## single H2S molecule on freestanding graphene with a pore formed by removing one six-carbon ring and substituting N for the 6 edge atoms, dissociated and chemisorbed
r2SCAN+rVV10 results
remark: one such state, which may not be the lowest
distance of its centre of mass from the sheet's mid-plane: 1.30 Å
lateral distance of its centre of mass from the defect's centre: 1.39 Å
Bader charge of the molecule's atoms together: 1.02 e
shortest distance from the molecule's S to the sheet's N: 1.75 Å
shortest distance from the molecule's H to the sheet's N: 1.04 Å
longest S-H distance between the molecule's formerly bonded atoms: 2.067 Å

## AlMe2(OiPr) adsorbed on Si0.5Ge0.5(100)-(2×1), with one Cl on each dimer atom, coverage 0.82 per nm², reacted: split into AlC4H10OCl (with Cl from the surface, unbound) and CH3 (on Ge), 1 Al-C bond opened
r2SCAN+rVV10 results
remark: not checked against measurements; one random arrangement of the alloy; counts from the monomer, though the vapour can be largely dimers; other products may be lower
reactive adsorption energy from the gas (negative if exothermic): -1.57 eV

## W (110), bare, (dimethylamino)dimethyl(3,3,3-trifluoropropyl)silane adsorbed, A = 1.13 nm² per cell
transition-state theory on optB88-vdW//r2SCAN+rVV10 results
remark: not checked against measurements
Arrhenius activation energy of molecular desorption (250 °C): 1.26 eV
log10 of the rate constant of molecular desorption in s⁻¹ (150 °C): 5.0
log10 of the rate constant of molecular desorption in s⁻¹ (250 °C): 7.9
log10 of the rate constant of molecular desorption in s⁻¹ (350 °C): 9.9
log10 of the rate constant of molecular desorption in s⁻¹ (450 °C): 11.2

## Mg on the Ga site at the 180° domain boundary on the (10-10) plane in wurtzite GaN, zigzag inversion domain boundary (IDB*), charge state q = -1, one defect per 197 Å² of wall
LDA on r2SCAN+rVV10 geometries results
remark: not checked against measurements; uncorrected for its images' field, which can attract the wall
binding energy to the wall (positive if they attract): 0.103 eV
size of its energy difference between the two domains: 0.000 eV

## wurtzite GaN [P63mc], Ir on Ga's site, net spin 0 μB at charge +2 and 1 μB at charge +1
r2SCAN results
remark: this method missed its lab check
transition level above valence band (+2/+1): 0.94 eV
transition level below conduction band (+2/+1): 1.42 eV

## amorphous In-Ga-Zn oxide (In:Ga:Zn = 5:1:6), O atom (neighbours Zn at 1.94 Å (which has 4 O), Zn at 2.01 Å (5 O), Zn at 2.04 Å (4 O), In at 2.05 Å (4 O)), defect-free, quenched sample 4, 1 eV broadening, energy scale calibrated to ZnO's measured peak
r2SCAN with a full core hole results
remark: such values missed their lab check; a learned potential made the glass
onset of the O K-edge absorption (where the cross-section reaches 0.25 Mb): 531.72 eV
centroid of the O K-edge absorption (over 528 to 548 eV): 538.69 eV
peak energy of the O K-edge absorption (1st of 3 peaks): 535.4 eV
peak energy of the O K-edge absorption (2nd of 3 peaks): 540.4 eV
peak energy of the O K-edge absorption (3rd of 3 peaks): 547.1 eV

## InGaZnO4 (amorphous), Zn atom (bonded to 4 O; 3.22 Å from the defect) at interstitial H (charge -1; as a hydroxyl; nearest metals Ga at 2.5 Å, Ga at 2.7 Å, In at 2.8 Å, Ga at 3.2 Å and Zn at 3.2 Å)
HSE06 on r2SCAN geometries results
remark: such values missed their lab check; a learned potential made the glass; it may ionize in a larger cell; metals trap two of the electrons, and in HSE06 such forms are almost never as stable as charge +1; includes a lasting rearrangement of the glass
quadrupole coupling C_Q of ⁶⁷Zn: 35.7 MHz

## clean GaN(10-10), reaction In (adatom) + Ga (top layer) → In (top layer) + Ga (adatom) (an adatom's exchange into the top layer), 1.32 nm² cell
r2SCAN+rVV10 results
zero-point correction to the activation barrier: -0.03 eV
zero-point correction to the reaction energy: -0.01 eV